Computed values

| Compound | Space group | Case | Theory | Remark | Conduction-band effective mass [m0] |
|---|---|---|---|---|---|
| Li2GeSe3 | Cc | - | r2SCAN | doubtful | 1.12 |
| Li₂BeSnSe₄ | I4̄ | - | PBEsol | - | 0.29 |
| InSc₃N₄ | Imm2 | on the lattice of GaSc3N4 | revTPSS | - | 0.55 |
| BaF2 | P63/mmc | at 16 GPa | PBEsol | - | 0.52 |